Calculated properties

Task: estimate the r²SCAN+D3(BJ) result for the point defect Ir(Hf) in HfS₃ [P2₁/m] (25% Ir).
Answer: net spin moment of the cell 1 μB and largest spin moment on one atom 0.384 μB

Q: What does BEEF-vdW give for the neutral point defect V(N) (next to 3 Ge and 1 Si) in ZrGe₄SiN₈ [R3m] (28-atom cell) (remark: doubtful)?
A: The net spin moment of the cell is 0.386 μB and the largest spin moment on one atom is 0.045 μB.

Task: estimate the PBEsol+SOC result for the point defect Cu(Zn) in ZnBeS₂ [I4̄2d] (1 in 8) (remark: doubtful).
Answer: net spin moment of the cell 0.903 μB

Q: What does TASK give for the neutral point defect In(Gd) in InGdO₃ [Pnma] (40-atom cell)?
A: The net spin moment of the cell is 49 μB and the largest spin moment on one atom is 6.755 μB.

Task: estimate the GGA-PBEsol result for the neutral point defect Pd(Al) in AlNiPdRh [F4̄3m] (32-atom cell) (remark: doubtful).
Answer: net spin moment of the cell 7.831 μB

Task: estimate the WC result for the point defect Ga(Si) in X1-Lu₂SiO₅ (1 in 4).
Answer: net spin moment of the cell 1 μB and largest spin moment on one atom 0.465 μB

Task: estimate the PBEsol+D3 result for a neutral P-on-Cd antisite in Li4CdP2 [R-3m] (28-atom cell) (remark: doubtful: the moment doesn't fit the electron count, so bands are partly filled on this k-mesh).
Answer: net spin moment of the cell 0.812 μB and largest spin moment on one atom 0.182 μB

Q: What does DD-r²SCANH give for the point defect Cl(Se) (site 1 of 9) in Zr₂Hf₃SSe₉ [P3m1] (1 in 36) (remark: doubtful)?
A: The net spin moment of the cell is 0.500 μB and the largest spin moment on one atom is 0.082 μB.

Task: estimate the GGA-PBEsol result for the point defect Ti(Al) (site 1 of 2) in TaAlBa₂O₆ [R3̄m] (1 in 4) (remark: doubtful).
Answer: net spin moment of the cell 0.500 μB and largest spin moment on one atom 0.253 μB

Task: estimate the LDA result for Zn substituting for Ni in Pt5NiP [P4/mmm] (1 in 4) (remark: doubtful: the cells may be in different spin or electronic states, so their differences needn't come from the stated change).
Answer: net spin moment of the cell 0.002 μB

Task: estimate the r²SCAN+D3(BJ)-ATM result for the point defect Te(Ir) in IrN₂ [P2₁/c] (1 in 16).
Answer: net spin moment of the cell 1 μB and largest spin moment on one atom 0.220 μB

Q: What does r²SCAN give for the point defect I(Te) (site 2 of 2) in W₂S₂SeTe [P3m1] (1 in 6) (remark: doubtful)?
A: The net spin moment of the cell is 0.001 μB and the largest spin moment on one atom is 0.000 μB.

Q: What does GGA-PBEsol give for the point defect Hg(Cu) in Cu₂BaO₂ [I4₁/amd] (1 in 12)?
A: The net spin moment of the cell is 0.994 μB and the largest spin moment on one atom is 0.168 μB.

Q: What does r²SCAN+rVV10 give for the point defect Cr(Ga) in rock salt GaN [Fm3̄m] (1 in 27)?
A: The net spin moment of the cell is 3 μB and the largest spin moment on one atom is 2.642 μB.

Q: What does GGA-PBEsol give for the neutral point defect Va(V) in VFeO₄ [Imma] (24-atom cell) (remark: doubtful)?
A: The net spin moment of the cell is 0.004 μB and the largest spin moment on one atom is 2.601 μB.

Q: What does SCAN+rVV10 give for Cd substituting for Hf in monoclinic HfO2 [P21/c] (25% Cd)?
A: The net spin moment of the cell is 2 μB and the largest spin moment on one atom is 0.499 μB.